r2SCAN run on KIrF6 (space group P4_2/m, No. 84) finished: net magnetization = 0.00 μB per atom
HSE06 run on SrMg2Cu3As3 (space group P4/nmm) finished: net magnetization = 0.00 μB per atom
HSEsol run on Cs2Sb3 (space group Fmmm) finished: net magnetization = 0.00 μB per atom
HSE06 run on K2SrP4O12 (space group I-4, No. 82) finished: net magnetization = 0.00 μB per atom